Relaxed structures from a DFT study of Ta at the Σ17 (410)[001] symmetric tilt grain boundary in fcc Cu

They can include metastable forms and reference structures, such as a clean host or a free molecule. Learned potentials proposed many of the starting structures, and made any amorphous part.

A periodic cell (Cu161Ta), relaxed in r2SCAN with the first 27 atoms held:
162
Lattice="5.3635 -7.3714 0 5.3635 7.3714 0 0 0 23.923" pbc="T T T"
Cu 3.576 -4.219 0
Cu 7.151 -4.219 0
Cu 1.788 -2.368 0
Cu 5.363 -2.368 0
Cu 8.939 -2.368 0
Cu 3.576 -0.563 0
Cu 7.151 -0.563 0
Cu 5.363 3.152 0
Cu 5.363 6.808 0
Cu 5.363 -5.794 1.153
Cu 3.576 1.577 1.153
Cu 7.151 1.577 1.153
Cu 1.788 -0.205 1.53
Cu 5.363 -0.205 1.53
Cu 8.939 -0.205 1.53
Cu 3.576 -2.046 1.851
Cu 7.151 -2.046 1.851
Cu 5.363 5.325 1.851
Cu 3.576 -2.046 22.072
Cu 7.151 -2.046 22.072
Cu 5.363 5.325 22.072
Cu 1.788 -0.205 22.393
Cu 5.363 -0.205 22.393
Cu 8.939 -0.205 22.393
Cu 5.363 -5.794 22.77
Cu 3.576 1.577 22.77
Cu 7.151 1.577 22.77
Cu 5.364 -3.662 2.19
Cu 3.576 3.71 2.186
Cu 7.15 3.711 2.187
Cu 1.79 2.007 2.731
Cu 5.364 2.009 2.729
Cu 8.938 2.008 2.73
Cu 5.365 -7.174 3.2
Cu 3.574 0.189 3.199
Cu 7.156 0.189 3.199
Cu 5.366 -1.551 3.597
Cu 1.791 -1.549 3.605
Cu 8.941 -1.549 3.605
Cu 3.571 -3.251 4.016
Cu 7.159 -3.252 4.015
Cu 5.365 4.123 4.016
Cu 5.365 -4.964 4.429
Cu 3.584 2.402 4.427
Cu 7.149 2.402 4.427
Cu 5.367 0.637 4.872
Cu 1.794 0.654 4.885
Cu 8.94 0.653 4.886
Cu 3.581 -1.101 5.347
Cu 7.156 -1.101 5.348
Cu 5.368 6.285 5.338
Cu 5.369 -2.817 5.739
Cu 7.151 4.55 5.764
Cu 3.587 4.55 5.762
Cu 3.564 -4.547 6.165
Cu 7.175 -4.547 6.164
Cu 5.369 2.812 6.163
Cu 5.371 -6.265 6.599
Cu 3.602 1.085 6.592
Cu 7.136 1.085 6.592
Cu 1.796 -0.642 7.048
Cu 8.947 -0.641 7.049
Cu 5.371 -0.677 7.074
Cu 3.571 -2.411 7.512
Cu 7.172 -2.409 7.511
Cu 5.37 4.979 7.49
Cu 5.374 -4.104 7.86
Cu 3.626 3.256 7.92
Cu 7.116 3.254 7.919
Cu 5.37 1.525 8.344
Cu 1.838 1.562 8.328
Cu 8.904 1.561 8.326
Cu 5.373 7.222 8.747
Cu 3.587 -0.219 8.756
Cu 7.158 -0.222 8.755
Cu 8.993 -1.953 9.195
Cu 1.753 -1.949 9.191
Cu 5.37 -2.09 9.259
Cu 3.424 -3.668 9.748
Cu 7.314 -3.67 9.744
Cu 5.376 3.672 9.776
Cu 3.622 2.007 10.109
Cu 7.124 2 10.107
Ta 5.37 -5.221 10.163
Cu 5.373 0.156 10.425
Cu 1.808 0.203 10.459
Cu 8.937 0.2 10.457
Cu 3.574 -1.592 10.826
Cu 7.169 -1.595 10.825
Cu 5.376 5.809 10.824
Cu 5.37 -6.844 12.042
Cu 3.607 0.54 11.98
Cu 7.14 0.537 11.981
Cu 5.374 2.344 11.981
Cu 1.872 2.385 12.009
Cu 8.87 2.384 12.009
Cu 3.632 4.226 11.969
Cu 7.114 4.226 11.968
Cu 5.369 -3.179 12.076
Cu 3.575 -1.599 13.137
Cu 7.17 -1.601 13.136
Cu 5.371 5.757 13.141
Cu 1.815 0.192 13.511
Cu 5.372 0.165 13.52
Cu 8.928 0.192 13.516
Cu 5.372 -5.304 13.819
Cu 3.605 2.011 13.856
Cu 7.136 2.012 13.855
Cu 3.559 -3.724 14.204
Cu 7.184 -3.724 14.205
Cu 5.369 3.636 14.185
Cu 1.789 -2.014 14.721
Cu 5.371 -2.034 14.717
Cu 8.953 -2.013 14.722
Cu 3.584 -0.213 15.193
Cu 7.155 -0.213 15.194
Cu 5.372 7.177 15.169
Cu 1.794 1.536 15.594
Cu 5.37 1.522 15.611
Cu 8.947 1.537 15.593
Cu 5.37 -4.139 16.01
Cu 3.592 3.239 16.01
Cu 7.149 3.24 16.009
Cu 3.579 -2.418 16.422
Cu 7.16 -2.417 16.421
Cu 5.371 4.96 16.422
Cu 1.791 -0.662 16.874
Cu 5.368 -0.668 16.878
Cu 8.947 -0.661 16.873
Cu 5.368 -6.288 17.328
Cu 3.578 1.087 17.335
Cu 7.159 1.086 17.335
Cu 3.577 -4.559 17.755
Cu 7.159 -4.558 17.756
Cu 5.369 2.812 17.759
Cu 5.367 -2.838 18.16
Cu 3.581 4.538 18.163
Cu 7.155 4.538 18.163
Cu 3.58 -1.104 18.583
Cu 7.155 -1.104 18.583
Cu 5.367 6.268 18.582
Cu 1.789 0.643 19.04
Cu 5.367 0.643 19.044
Cu 8.943 0.643 19.04
Cu 5.365 -4.976 19.495
Cu 3.579 2.397 19.501
Cu 7.153 2.397 19.501
Cu 3.577 -3.255 19.908
Cu 7.152 -3.255 19.907
Cu 5.365 4.116 19.907
Cu 1.788 -1.554 20.316
Cu 5.365 -1.557 20.317
Cu 8.94 -1.554 20.316
Cu 5.364 -7.184 20.726
Cu 3.577 0.188 20.724
Cu 7.153 0.187 20.725
Cu 1.788 2.004 21.192
Cu 5.364 2.006 21.195
Cu 8.94 2.004 21.192
Cu 5.365 -3.663 21.734
Cu 3.575 3.71 21.735
Cu 7.152 3.711 21.735

A periodic cell (Cu161Ta), relaxed in r2SCAN with the first 27 atoms held:
162
Lattice="5.3635 -7.3714 0 5.3635 7.3714 0 0 0 23.923" pbc="T T T"
Cu 3.576 -4.219 0
Cu 7.151 -4.219 0
Cu 1.788 -2.368 0
Cu 5.363 -2.368 0
Cu 8.939 -2.368 0
Cu 3.576 -0.563 0
Cu 7.151 -0.563 0
Cu 5.363 3.152 0
Cu 5.363 6.808 0
Cu 5.363 -5.794 1.153
Cu 3.576 1.577 1.153
Cu 7.151 1.577 1.153
Cu 1.788 -0.205 1.53
Cu 5.363 -0.205 1.53
Cu 8.939 -0.205 1.53
Cu 3.576 -2.046 1.851
Cu 7.151 -2.046 1.851
Cu 5.363 5.325 1.851
Cu 3.576 -2.046 22.072
Cu 7.151 -2.046 22.072
Cu 5.363 5.325 22.072
Cu 1.788 -0.205 22.393
Cu 5.363 -0.205 22.393
Cu 8.939 -0.205 22.393
Cu 5.363 -5.794 22.77
Cu 3.576 1.577 22.77
Cu 7.151 1.577 22.77
Cu 5.364 -3.662 2.184
Cu 3.577 3.711 2.187
Cu 7.151 3.711 2.187
Cu 1.788 2.007 2.727
Cu 5.364 2.008 2.723
Cu 8.941 2.007 2.727
Cu 5.365 -7.182 3.197
Cu 3.574 0.189 3.197
Cu 7.153 0.189 3.197
Cu 1.786 -1.553 3.601
Cu 5.366 -1.554 3.596
Cu 8.946 -1.554 3.601
Cu 3.576 -3.253 4.01
Cu 7.156 -3.254 4.011
Cu 5.365 4.117 4.015
Cu 5.366 -4.975 4.42
Cu 3.578 2.401 4.418
Cu 7.153 2.401 4.417
Cu 1.79 0.645 4.882
Cu 5.366 0.647 4.87
Cu 8.943 0.646 4.88
Cu 3.571 -1.107 5.332
Cu 7.166 -1.107 5.333
Cu 5.368 6.269 5.34
Cu 5.369 -2.834 5.738
Cu 3.583 4.543 5.76
Cu 7.155 4.543 5.758
Cu 3.579 -4.551 6.154
Cu 7.159 -4.552 6.154
Cu 5.37 2.818 6.159
Cu 5.368 -6.286 6.594
Cu 3.583 1.091 6.581
Cu 7.156 1.091 6.58
Cu 5.371 -0.68 7.004
Cu 1.79 -0.656 7.056
Cu 8.951 -0.656 7.056
Cu 3.586 -2.42 7.496
Cu 7.158 -2.42 7.496
Cu 5.372 4.968 7.505
Cu 5.372 -4.115 7.884
Cu 3.587 3.242 7.904
Cu 7.157 3.242 7.905
Cu 5.371 1.515 8.305
Cu 1.8 1.556 8.302
Cu 8.941 1.556 8.302
Cu 3.628 -0.22 8.7
Cu 7.115 -0.219 8.699
Cu 5.373 7.174 8.782
Cu 1.813 -2.023 9.202
Cu 5.375 -2.027 9.205
Cu 8.934 -2.021 9.198
Cu 3.569 -3.712 9.744
Cu 7.178 -3.711 9.743
Cu 5.372 3.597 9.676
Cu 5.375 -5.28 10.057
Cu 3.597 2.038 10.086
Cu 7.148 2.038 10.086
Cu 1.879 0.207 10.333
Cu 8.868 0.207 10.331
Cu 5.373 0.202 10.423
Cu 3.605 -1.581 10.803
Cu 7.148 -1.581 10.803
Cu 5.37 5.66 10.775
Cu 7.179 4.226 11.949
Ta 5.373 -6.902 11.963
Cu 5.375 -3.166 11.986
Cu 3.577 0.565 11.958
Cu 7.17 0.565 11.957
Cu 1.812 2.383 11.957
Cu 5.373 2.385 11.96
Cu 8.935 2.385 11.959
Cu 3.567 4.226 11.966
Cu 3.596 -1.58 13.12
Cu 7.15 -1.577 13.121
Cu 5.38 5.658 13.141
Cu 5.373 0.201 13.494
Cu 1.881 0.213 13.589
Cu 8.865 0.216 13.587
Cu 3.598 2.036 13.832
Cu 7.146 2.039 13.83
Cu 5.374 -5.276 13.867
Cu 3.564 -3.714 14.178
Cu 7.182 -3.712 14.176
Cu 5.371 3.599 14.245
Cu 1.81 -2.02 14.724
Cu 5.372 -2.029 14.713
Cu 8.938 -2.019 14.72
Cu 5.372 7.174 15.134
Cu 3.629 -0.219 15.224
Cu 7.115 -0.217 15.222
Cu 5.37 1.516 15.615
Cu 1.802 1.556 15.623
Cu 8.942 1.556 15.624
Cu 5.372 -4.115 16.04
Cu 3.587 3.242 16.013
Cu 7.155 3.24 16.014
Cu 3.585 -2.42 16.424
Cu 7.158 -2.419 16.424
Cu 5.372 4.97 16.418
Cu 1.789 -0.656 16.868
Cu 5.37 -0.678 16.916
Cu 8.953 -0.655 16.865
Cu 5.37 -6.289 17.328
Cu 3.583 1.092 17.342
Cu 7.154 1.092 17.341
Cu 3.579 -4.552 17.769
Cu 7.16 -4.55 17.769
Cu 5.37 2.818 17.763
Cu 5.368 -2.832 18.184
Cu 3.584 4.543 18.161
Cu 7.154 4.542 18.162
Cu 3.57 -1.105 18.59
Cu 7.166 -1.105 18.589
Cu 5.369 6.27 18.583
Cu 1.792 0.645 19.041
Cu 8.943 0.645 19.041
Cu 5.366 0.646 19.051
Cu 5.367 -4.976 19.502
Cu 3.579 2.403 19.505
Cu 7.154 2.401 19.505
Cu 3.576 -3.252 19.913
Cu 7.156 -3.251 19.913
Cu 5.366 4.119 19.907
Cu 1.785 -1.553 20.32
Cu 5.366 -1.552 20.325
Cu 8.945 -1.553 20.32
Cu 5.365 -7.182 20.725
Cu 3.576 0.189 20.726
Cu 7.154 0.189 20.726
Cu 1.788 2.007 21.196
Cu 5.364 2.008 21.197
Cu 8.94 2.006 21.196
Cu 5.364 -3.661 21.736
Cu 3.577 3.712 21.735
Cu 7.151 3.712 21.735

A slab (Cu161Ta), relaxed in r2SCAN with the first 27 atoms held:
162
Lattice="5.3635 -7.3714 0 5.3635 7.3714 0 0 0 35.94" pbc="T T F"
Cu 3.577 -2.036 16.774
Cu 7.152 -2.036 16.774
Cu 5.364 5.335 16.774
Cu 1.789 -0.191 17.088
Cu 5.364 -0.191 17.088
Cu 8.94 -0.191 17.088
Cu 5.364 -5.777 17.466
Cu 3.577 1.594 17.466
Cu 7.152 1.594 17.466
Cu 3.577 -4.198 18.611
Cu 7.152 -4.198 18.611
Cu 1.789 -2.352 18.621
Cu 5.364 -2.352 18.621
Cu 8.94 -2.352 18.621
Cu 3.577 -0.542 18.62
Cu 7.152 -0.542 18.62
Cu 5.364 3.173 18.611
Cu 5.364 6.829 18.62
Cu 5.364 -5.769 19.77
Cu 3.577 1.602 19.77
Cu 7.152 1.602 19.77
Cu 1.789 -0.186 20.148
Cu 5.364 -0.186 20.148
Cu 8.94 -0.186 20.148
Cu 3.577 -2.028 20.471
Cu 7.152 -2.028 20.471
Cu 5.364 5.343 20.471
Cu 5.376 -6.634 6.3
Cu 3.655 0.706 6.438
Cu 7.093 0.698 6.437
Cu 1.875 2.438 6.721
Cu 8.873 2.43 6.718
Cu 5.377 2.433 6.836
Cu 5.371 -3.213 7.112
Cu 3.62 4.176 7.237
Cu 7.131 4.172 7.238
Cu 3.603 -1.523 7.589
Cu 7.145 -1.527 7.589
Cu 5.378 5.904 7.604
Cu 1.841 0.172 7.961
Cu 5.373 0.194 8.038
Cu 8.912 0.166 7.957
Ta 5.373 -5.389 8.425
Cu 3.586 1.991 8.498
Cu 7.165 1.984 8.498
Cu 3.547 -3.608 8.91
Cu 7.197 -3.607 8.911
Cu 5.377 3.746 8.932
Cu 5.373 -1.935 9.338
Cu 1.787 -1.889 9.365
Cu 8.963 -1.89 9.365
Cu 3.594 -0.198 9.79
Cu 7.153 -0.199 9.79
Cu 5.377 7.172 9.823
Cu 1.839 1.537 10.248
Cu 5.372 1.538 10.232
Cu 8.91 1.534 10.248
Cu 5.374 -4.078 10.695
Cu 3.596 3.28 10.668
Cu 7.15 3.278 10.668
Cu 3.584 -2.368 11.104
Cu 7.163 -2.366 11.104
Cu 5.373 4.992 11.119
Cu 1.804 -0.636 11.544
Cu 5.372 -0.64 11.531
Cu 8.944 -0.635 11.544
Cu 5.373 -6.261 11.976
Cu 3.598 1.1 11.998
Cu 7.141 1.1 11.997
Cu 3.576 -4.536 12.42
Cu 7.166 -4.537 12.421
Cu 5.37 2.823 12.422
Cu 3.585 4.561 12.842
Cu 7.158 4.56 12.841
Cu 5.37 -2.801 12.858
Cu 3.582 -1.08 13.269
Cu 7.158 -1.079 13.268
Cu 5.37 6.297 13.268
Cu 1.792 0.666 13.714
Cu 5.368 0.655 13.73
Cu 8.945 0.666 13.712
Cu 5.368 -4.958 14.166
Cu 3.582 2.415 14.172
Cu 7.153 2.415 14.172
Cu 3.577 -3.239 14.59
Cu 7.157 -3.238 14.588
Cu 5.367 4.134 14.589
Cu 1.792 -1.536 15.007
Cu 5.367 -1.536 15.014
Cu 8.942 -1.536 15.006
Cu 5.366 -7.163 15.415
Cu 3.575 0.206 15.417
Cu 7.159 0.206 15.417
Cu 1.791 2.019 15.878
Cu 5.365 2.019 15.878
Cu 8.941 2.019 15.878
Cu 5.366 -3.65 16.42
Cu 3.577 3.723 16.422
Cu 7.152 3.723 16.424
Cu 5.364 -3.642 20.823
Cu 3.576 3.73 20.82
Cu 7.153 3.73 20.82
Cu 1.789 2.025 21.355
Cu 5.365 2.025 21.355
Cu 8.941 2.025 21.355
Cu 5.365 -7.159 21.818
Cu 3.576 0.213 21.819
Cu 7.153 0.213 21.818
Cu 1.789 -1.532 22.236
Cu 5.365 -1.532 22.236
Cu 8.941 -1.532 22.236
Cu 3.576 -3.233 22.648
Cu 7.153 -3.234 22.648
Cu 5.365 4.138 22.648
Cu 5.365 -4.952 23.063
Cu 3.578 2.421 23.062
Cu 7.153 2.421 23.062
Cu 1.791 0.673 23.514
Cu 5.367 0.673 23.512
Cu 8.942 0.673 23.514
Cu 3.58 -1.072 23.966
Cu 7.155 -1.072 23.966
Cu 5.368 6.299 23.967
Cu 5.369 -2.806 24.402
Cu 3.581 4.566 24.402
Cu 7.157 4.566 24.402
Cu 3.582 -4.526 24.814
Cu 7.158 -4.526 24.814
Cu 5.37 2.845 24.814
Cu 5.37 -6.254 25.242
Cu 3.583 1.118 25.241
Cu 7.158 1.118 25.241
Cu 1.795 -0.626 25.691
Cu 5.37 -0.625 25.689
Cu 8.946 -0.626 25.691
Cu 3.583 -2.362 26.139
Cu 7.159 -2.362 26.139
Cu 5.371 5.009 26.139
Cu 5.371 -4.08 26.571
Cu 3.583 3.291 26.572
Cu 7.159 3.291 26.572
Cu 1.794 1.573 26.979
Cu 5.37 1.573 26.979
Cu 8.946 1.573 26.979
Cu 3.583 -0.178 27.395
Cu 7.158 -0.178 27.395
Cu 5.37 7.192 27.395
Cu 1.794 -1.972 27.901
Cu 5.37 -1.971 27.9
Cu 8.946 -1.972 27.901
Cu 3.583 -3.68 28.321
Cu 7.158 -3.68 28.32
Cu 5.37 3.691 28.321
Cu 5.37 -5.405 28.677
Cu 3.582 1.967 28.677
Cu 7.158 1.967 28.677
Cu 1.795 0.253 29.065
Cu 5.371 0.253 29.066
Cu 8.947 0.253 29.066
Cu 3.582 -1.433 29.453
Cu 7.158 -1.433 29.453
Cu 5.37 5.938 29.454

A slab (Cu161Ta), relaxed in r2SCAN with the first 27 atoms held:
162
Lattice="5.3635 -7.3714 0 5.3635 7.3714 0 0 0 35.94" pbc="T T F"
Cu 3.577 -2.036 16.774
Cu 7.152 -2.036 16.774
Cu 5.364 5.335 16.774
Cu 1.789 -0.191 17.088
Cu 5.364 -0.191 17.088
Cu 8.94 -0.191 17.088
Cu 5.364 -5.777 17.466
Cu 3.577 1.594 17.466
Cu 7.152 1.594 17.466
Cu 3.577 -4.198 18.611
Cu 7.152 -4.198 18.611
Cu 1.789 -2.352 18.621
Cu 5.364 -2.352 18.621
Cu 8.94 -2.352 18.621
Cu 3.577 -0.542 18.62
Cu 7.152 -0.542 18.62
Cu 5.364 3.173 18.611
Cu 5.364 6.829 18.62
Cu 5.364 -5.769 19.77
Cu 3.577 1.602 19.77
Cu 7.152 1.602 19.77
Cu 1.789 -0.186 20.148
Cu 5.364 -0.186 20.148
Cu 8.94 -0.186 20.148
Cu 3.577 -2.028 20.471
Cu 7.152 -2.028 20.471
Cu 5.364 5.343 20.471
Cu 5.376 -6.614 6.439
Cu 3.554 0.762 6.405
Cu 7.191 0.761 6.407
Cu 1.817 2.42 6.817
Cu 5.373 2.443 6.784
Cu 8.934 2.419 6.818
Cu 5.374 -3.25 7.118
Cu 3.618 4.133 7.216
Cu 7.129 4.131 7.217
Cu 3.534 -1.502 7.505
Cu 7.214 -1.498 7.506
Cu 5.377 5.882 7.587
Cu 5.372 0.217 7.904
Cu 1.792 0.219 8.005
Cu 8.959 0.223 8.006
Cu 5.378 -5.362 8.499
Cu 3.615 1.968 8.492
Cu 7.132 1.969 8.493
Cu 3.535 -3.669 8.904
Cu 7.216 -3.667 8.903
Cu 5.372 3.737 8.921
Cu 1.794 -1.902 9.335
Ta 5.374 -1.914 9.294
Cu 8.955 -1.897 9.334
Cu 3.545 -0.151 9.795
Cu 7.199 -0.151 9.795
Cu 5.376 7.195 9.79
Cu 5.372 1.512 10.218
Cu 1.786 1.558 10.231
Cu 8.961 1.556 10.23
Cu 5.376 -4.117 10.688
Cu 3.605 3.262 10.66
Cu 7.141 3.263 10.66
Cu 3.54 -2.368 11.116
Cu 7.207 -2.368 11.117
Cu 5.371 5.007 11.096
Cu 1.782 -0.625 11.539
Cu 8.96 -0.624 11.538
Cu 5.373 -0.618 11.574
Cu 5.37 -6.277 11.998
Cu 3.58 1.104 11.99
Cu 7.162 1.107 11.991
Cu 3.576 -4.54 12.416
Cu 7.168 -4.542 12.418
Cu 5.37 2.823 12.411
Cu 5.372 -2.81 12.826
Cu 3.601 4.554 12.849
Cu 7.136 4.555 12.848
Cu 3.574 -1.078 13.275
Cu 7.166 -1.077 13.277
Cu 5.368 6.286 13.276
Cu 1.791 0.666 13.716
Cu 5.368 0.674 13.739
Cu 8.947 0.667 13.718
Cu 5.368 -4.952 14.169
Cu 3.581 2.413 14.173
Cu 7.155 2.412 14.171
Cu 3.578 -3.238 14.583
Cu 7.155 -3.238 14.586
Cu 5.367 4.123 14.603
Cu 1.789 -1.536 15.005
Cu 5.366 -1.538 15.003
Cu 8.945 -1.535 15.006
Cu 5.367 -7.161 15.417
Cu 3.575 0.208 15.417
Cu 7.156 0.208 15.417
Cu 1.789 2.019 15.88
Cu 5.365 2.024 15.892
Cu 8.941 2.021 15.88
Cu 5.365 -3.647 16.419
Cu 3.572 3.723 16.421
Cu 7.158 3.723 16.422
Cu 5.364 -3.642 20.82
Cu 3.577 3.729 20.822
Cu 7.152 3.73 20.822
Cu 1.79 2.024 21.355
Cu 5.365 2.026 21.355
Cu 8.941 2.024 21.355
Cu 5.365 -7.158 21.818
Cu 3.577 0.213 21.819
Cu 7.153 0.213 21.819
Cu 1.79 -1.532 22.236
Cu 5.365 -1.531 22.235
Cu 8.94 -1.532 22.236
Cu 3.577 -3.234 22.647
Cu 7.153 -3.234 22.647
Cu 5.365 4.138 22.648
Cu 5.366 -4.951 23.063
Cu 3.577 2.42 23.064
Cu 7.154 2.42 23.064
Cu 1.791 0.673 23.515
Cu 5.367 0.674 23.513
Cu 8.943 0.673 23.515
Cu 3.58 -1.073 23.967
Cu 7.156 -1.073 23.967
Cu 5.368 6.299 23.966
Cu 5.369 -2.804 24.402
Cu 3.581 4.566 24.403
Cu 7.157 4.566 24.402
Cu 3.583 -4.526 24.815
Cu 7.157 -4.526 24.815
Cu 5.37 2.846 24.815
Cu 5.37 -6.254 25.243
Cu 3.583 1.117 25.242
Cu 7.158 1.117 25.242
Cu 1.795 -0.626 25.691
Cu 5.371 -0.625 25.691
Cu 8.947 -0.626 25.691
Cu 3.583 -2.361 26.14
Cu 7.159 -2.361 26.14
Cu 5.371 5.01 26.139
Cu 5.371 -4.08 26.572
Cu 3.583 3.291 26.572
Cu 7.159 3.291 26.572
Cu 1.795 1.573 26.979
Cu 5.37 1.573 26.979
Cu 8.946 1.573 26.979
Cu 3.582 -0.178 27.396
Cu 7.159 -0.178 27.396
Cu 5.37 7.193 27.397
Cu 1.794 -1.971 27.902
Cu 5.37 -1.971 27.902
Cu 8.946 -1.972 27.902
Cu 3.582 -3.68 28.321
Cu 7.159 -3.68 28.321
Cu 5.371 3.692 28.321
Cu 5.37 -5.404 28.677
Cu 3.583 1.967 28.678
Cu 7.158 1.967 28.678
Cu 1.795 0.254 29.066
Cu 5.371 0.253 29.066
Cu 8.947 0.254 29.066
Cu 3.582 -1.433 29.454
Cu 7.159 -1.433 29.454
Cu 5.37 5.938 29.455

A slab (Cu161Ta), relaxed in r2SCAN with the first 27 atoms held:
162
Lattice="5.3635 -7.3714 0 5.3635 7.3714 0 0 0 35.94" pbc="T T F"
Cu 3.577 -2.036 16.774
Cu 7.152 -2.036 16.774
Cu 5.364 5.335 16.774
Cu 1.789 -0.191 17.088
Cu 5.364 -0.191 17.088
Cu 8.94 -0.191 17.088
Cu 5.364 -5.777 17.466
Cu 3.577 1.594 17.466
Cu 7.152 1.594 17.466
Cu 3.577 -4.198 18.611
Cu 7.152 -4.198 18.611
Cu 1.789 -2.352 18.621
Cu 5.364 -2.352 18.621
Cu 8.94 -2.352 18.621
Cu 3.577 -0.542 18.62
Cu 7.152 -0.542 18.62
Cu 5.364 3.173 18.611
Cu 5.364 6.829 18.62
Cu 5.364 -5.769 19.77
Cu 3.577 1.602 19.77
Cu 7.152 1.602 19.77
Cu 1.789 -0.186 20.148
Cu 5.364 -0.186 20.148
Cu 8.94 -0.186 20.148
Cu 3.577 -2.028 20.471
Cu 7.152 -2.028 20.471
Cu 5.364 5.343 20.471
Cu 5.345 -6.679 6.426
Cu 3.619 0.694 6.426
Cu 7.162 0.79 6.396
Cu 1.799 2.402 6.714
Cu 5.38 2.412 6.821
Cu 8.946 2.408 6.823
Cu 5.332 -3.212 7.128
Cu 3.628 4.165 7.126
Cu 7.165 4.138 7.224
Cu 7.161 -1.482 7.468
Cu 3.567 -1.497 7.594
Cu 5.396 5.875 7.595
Cu 1.801 0.207 7.983
Cu 5.399 0.185 7.992
Cu 8.926 0.183 7.992
Cu 5.35 -5.428 8.48
Cu 3.617 1.946 8.479
Cu 7.161 1.98 8.497
Cu 3.595 -3.64 8.913
Ta 7.164 -3.619 8.873
Cu 5.367 3.736 8.912
Cu 5.328 -1.872 9.347
Cu 8.993 -1.871 9.349
Cu 1.802 -1.912 9.351
Cu 3.568 -0.176 9.796
Cu 7.16 -0.214 9.773
Cu 5.394 7.193 9.796
Cu 1.801 1.52 10.245
Cu 5.386 1.522 10.222
Cu 8.937 1.522 10.221
Cu 5.332 -4.101 10.686
Cu 3.631 3.269 10.687
Cu 7.16 3.264 10.657
Cu 3.571 -2.365 11.102
Cu 7.162 -2.348 11.14
Cu 5.387 5.007 11.101
Cu 1.796 -0.647 11.55
Cu 5.368 -0.634 11.542
Cu 8.952 -0.631 11.541
Cu 5.367 -6.273 11.984
Cu 3.59 1.096 11.985
Cu 7.158 1.091 11.978
Cu 3.563 -4.548 12.423
Cu 7.161 -4.54 12.401
Cu 5.389 2.823 12.425
Cu 5.362 -2.81 12.846
Cu 7.157 4.548 12.841
Cu 3.592 4.561 12.846
Cu 3.578 -1.081 13.271
Cu 7.157 -1.071 13.292
Cu 5.374 6.292 13.273
Cu 1.793 0.667 13.712
Cu 5.368 0.663 13.714
Cu 8.944 0.663 13.713
Cu 5.369 -4.959 14.163
Cu 3.579 2.412 14.166
Cu 7.156 2.403 14.186
Cu 3.576 -3.241 14.588
Cu 7.154 -3.242 14.583
Cu 5.37 4.132 14.589
Cu 1.792 -1.538 15.007
Cu 5.364 -1.537 15.007
Cu 8.945 -1.537 15.006
Cu 5.367 -7.163 15.415
Cu 3.577 0.208 15.416
Cu 7.154 0.208 15.425
Cu 1.789 2.02 15.877
Cu 5.362 2.017 15.879
Cu 8.946 2.017 15.88
Cu 5.365 -3.648 16.417
Cu 3.577 3.723 16.417
Cu 7.153 3.723 16.421
Cu 5.365 -3.642 20.822
Cu 3.576 3.729 20.821
Cu 7.152 3.729 20.82
Cu 1.789 2.025 21.355
Cu 5.365 2.025 21.355
Cu 8.941 2.025 21.354
Cu 5.364 -7.159 21.819
Cu 3.577 0.212 21.818
Cu 7.153 0.213 21.818
Cu 1.789 -1.533 22.235
Cu 5.365 -1.532 22.235
Cu 8.94 -1.533 22.235
Cu 3.577 -3.234 22.648
Cu 7.152 -3.234 22.648
Cu 5.365 4.137 22.648
Cu 5.365 -4.951 23.063
Cu 3.578 2.42 23.063
Cu 7.153 2.421 23.064
Cu 1.791 0.672 23.513
Cu 5.367 0.673 23.514
Cu 8.942 0.673 23.513
Cu 3.58 -1.073 23.966
Cu 7.156 -1.072 23.966
Cu 5.367 6.298 23.966
Cu 5.369 -2.805 24.402
Cu 3.581 4.566 24.403
Cu 7.157 4.567 24.403
Cu 3.582 -4.526 24.815
Cu 7.158 -4.527 24.815
Cu 5.37 2.845 24.815
Cu 5.37 -6.253 25.241
Cu 3.582 1.118 25.241
Cu 7.158 1.118 25.242
Cu 1.795 -0.625 25.69
Cu 5.371 -0.625 25.691
Cu 8.946 -0.625 25.69
Cu 3.583 -2.361 26.14
Cu 7.159 -2.361 26.139
Cu 5.37 5.01 26.139
Cu 5.371 -4.08 26.572
Cu 3.583 3.291 26.572
Cu 7.159 3.291 26.572
Cu 1.794 1.573 26.98
Cu 5.37 1.573 26.98
Cu 8.946 1.574 26.98
Cu 3.582 -0.179 27.396
Cu 7.158 -0.179 27.396
Cu 5.37 7.193 27.396
Cu 1.794 -1.972 27.901
Cu 5.37 -1.971 27.902
Cu 8.945 -1.971 27.902
Cu 3.583 -3.68 28.321
Cu 7.158 -3.68 28.322
Cu 5.37 3.692 28.321
Cu 5.37 -5.404 28.677
Cu 3.582 1.967 28.677
Cu 7.157 1.968 28.677
Cu 1.795 0.253 29.066
Cu 5.37 0.253 29.066
Cu 8.946 0.254 29.066
Cu 3.582 -1.433 29.455
Cu 7.158 -1.432 29.455
Cu 5.37 5.938 29.454
